| formula | case | method | remark | result |
|---|---|---|---|---|
| Al in place of one Si atom 3.5 Å below the Ni-terminated δ-Ni2Si(100) surface | axes b < a < c | rev-vdW-DF2 | this method missed its lab check on pure metals; the clean slab may be magnetic | ΔE_sub (Al from Al(s), Si to Si(s)) 0.12 eV |
| Si in place of one Nb atom 1.2 Å below the Si-terminated NbSi2(10-12) surface | Si relaxes off the site | rev-vdW-DF2 | this method missed its lab check on pure metals | ΔE_sub (Si from Si(s), Nb to Nb(s)) 2.39 eV; energy change on moving the impurity to this site from an equivalent site 4.1 Å below the surface -1.58 eV |